First-principles data

ThCr2Si2-type LaIr$_{2}$Si$_{2}$, r2SCAN structure
functional: LAK + Boltzmann transport with a constant mean free path
remark: the same calculation in r2SCAN missed its lab check; so anisotropic that a polycrystal's value can lie far from the mean
1/(e·abs(mean R$_{H}$)) at 295 K: 2.06 ×10²² cm⁻³
Hall mobility at 295 K normalized to a 1 nm mean free path: 1.60 cm² V⁻¹ s⁻¹

L21 ScNi$_{2}$Ga, r2SCAN structure
functional: r2SCAN with spin–orbit coupling + Boltzmann transport with a constant mean free path
remark: the same calculation in r2SCAN missed its lab check
1/(e·abs(mean R$_{H}$)) at 295 K: 5.64 ×10²² cm⁻³
Hall mobility at 295 K normalized to a 1 nm mean free path: 1.26 cm² V⁻¹ s⁻¹

full-Heusler Ni$_{2}$TiSn, r2SCAN structure
functional: HSE06 + Boltzmann transport with a constant mean free path
remark: the same calculation in r2SCAN missed its lab check; the lattice has imaginary phonons at 295 K in one or more functionals
1/(e·abs(mean R$_{H}$)) at 295 K: 1.79 ×10²² cm⁻³
Hall mobility at 295 K normalized to a 1 nm mean free path: 2.42 cm² V⁻¹ s⁻¹

Ca$_{5}$Cu$_{2}$Cd (I4/mcm, No. 140), r2SCAN structure
functional: PBEsol + Boltzmann transport with a constant mean free path
remark: the same calculation in r2SCAN missed its lab check
1/(e·abs(mean R$_{H}$)) at 295 K: 78.9 ×10²² cm⁻³
Hall mobility at 295 K normalized to a 1 nm mean free path: 0.0360 cm² V⁻¹ s⁻¹

LaNiGa2 (Cmmm), r2SCAN structure, axes a < c < b
functional: r2SCAN + Boltzmann transport with a constant mean free path
remark: this method missed its lab check; the bands' parts of the mean Hall coefficient nearly cancel, so unequal scattering could change even its sign; so anisotropic that a polycrystal's value can lie far from the mean
1/(e·abs(mean R$_{H}$)) at 295 K: 6.86 ×10²² cm⁻³
Hall mobility at 295 K normalized to a 1 nm mean free path: 0.645 cm² V⁻¹ s⁻¹

Bi$_{2}$Ta$_{3}$S$_{6}$ (P6$_{3}$/mcm, No. 193), r2SCAN structure
functional: r2SCAN with spin–orbit coupling + Boltzmann transport with a constant mean free path
remark: the same calculation in r2SCAN missed its lab check
1/(e·abs(mean R$_{H}$)) at 295 K: 0.468 ×10²² cm⁻³
Hall mobility at 295 K normalized to a 1 nm mean free path: 3.18 cm² V⁻¹ s⁻¹

NaSi6 (Cmcm), r2SCAN structure, axes a < b < c
functional: PBEsol + Boltzmann transport with a constant mean free path
remark: the same calculation in r2SCAN missed its lab check; so anisotropic that a polycrystal's value can lie far from the mean
1/(e·abs(mean R$_{H}$)) at 295 K: 1.04 ×10²² cm⁻³
Hall mobility at 295 K normalized to a 1 nm mean free path: 2.60 cm² V⁻¹ s⁻¹

Pd5SnSi (P4/mmm), r2SCAN structure
functional: HSE06 + Boltzmann transport with a constant mean free path
remark: the same calculation in r2SCAN missed its lab check
1/(e·abs(mean R$_{H}$)) at 295 K: 1.53 ×10²² cm⁻³
Hall mobility at 295 K normalized to a 1 nm mean free path: 1.43 cm² V⁻¹ s⁻¹

rutile tantalum dioxide, r2SCAN structure
functional: r2SCAN with spin–orbit coupling + Boltzmann transport with a constant mean free path
remark: the same calculation in r2SCAN missed its lab check; the lattice has imaginary phonons at 295 K in one or more functionals; so anisotropic that a polycrystal's value can lie far from the mean
1/(e·abs(mean R$_{H}$)) at 295 K: 2.38 ×10²² cm⁻³
Hall mobility at 295 K normalized to a 1 nm mean free path: 2.10 cm² V⁻¹ s⁻¹

YPtIn (P$\bar{6}$2m, No. 189), r2SCAN structure
functional: LAK + Boltzmann transport with a constant mean free path
remark: the same calculation in r2SCAN missed its lab check; so anisotropic that a polycrystal's value can lie far from the mean
1/(e·abs(mean R$_{H}$)) at 295 K: 1.33 ×10²² cm⁻³
Hall mobility at 295 K normalized to a 1 nm mean free path: 3.13 cm² V⁻¹ s⁻¹

LaIr$_{2}$B$_{2}$C (I4/mmm, No. 139), r2SCAN structure
functional: r2SCAN + Boltzmann transport with a constant mean free path
remark: this method missed its lab check
1/(e·abs(mean R$_{H}$)) at 295 K: 2.04 ×10²² cm⁻³
Hall mobility at 295 K normalized to a 1 nm mean free path: 2.40 cm² V⁻¹ s⁻¹

BaPd$_{5}$ (P6/mmm, No. 191), r2SCAN structure
functional: r2SCAN + Boltzmann transport with a constant mean free path
remark: this method missed its lab check
1/(e·abs(mean R$_{H}$)) at 295 K: 3.65 ×10²² cm⁻³
Hall mobility at 295 K normalized to a 1 nm mean free path: 1.51 cm² V⁻¹ s⁻¹